DFT results

crystal & symmetry & system & theory & remark & defect formation enthalpy ΔH_f [eV] \\
\hline
ordered Ga0.25Al0.75As & P1 & neutral Ga vacancy, pure-element reservoirs, 32-atom supercell & LDA & doubtful: it includes the strain energy of another functional's geometry & 3.95 \\